Q: What does SevenNet-l3i5 (machine-learned potential) give for SrMgPdAg [R3m]?
A: The shear modulus (Hill average) is 16.31 GPa, the Young's modulus (Hill average) is 42.28 GPa, the elastic constant C11 is 67.09 GPa, the elastic constant C12 is 30.30 GPa, the elastic constant C13 is 16.18 GPa and the elastic constant C33 is 56.08 GPa.

Q: What does PBEsol give for a substitutional Pd impurity at the Au site (Pd(Au)) in B11 TiAu [P4/nmm] (1 in 16)?
A: The density of states within about 0.4 eV of the Fermi level is 0.607 states/eV per atom.

Task: estimate the HSE06 result for the Fe3Co2Pt(10-10) surface [P-3m1] (14.0 Å film) (remark: doubtful: the cells may differ in a second way, such as a distortion that only some of them made, so their differences needn't come from the stated change).
Answer: net magnetic moment 2.33 μB per atom

Task: estimate the PBEsol result for the Ru2Ni2Cu3(11-20) surface [R3m] (6.4 Å film).
Answer: net magnetic moment 0.12 μB per atom